Formula; Space group; Theory; Remark; Result
huntite-type HoAl₃B₄O₁₂; -; r2SCAN; signs depend on the cell's orientation; "electro-optical coefficient r11 -1.37 pm/V; electro-optical coefficient r41 -0.12 pm/V"
SeF; P1, triclinic; r²SCAN and r²SCAN+rVV10; signs depend on the cell's orientation; "electro-optical coefficient r31 1.18 pm/V; electro-optical coefficient r32 0.72 pm/V; electro-optical coefficient r23 0.56 pm/V; electro-optical coefficient r52 -0.44 pm/V; electro-optical coefficient r43 -0.13 pm/V; electro-optical coefficient r41 -0.10 pm/V"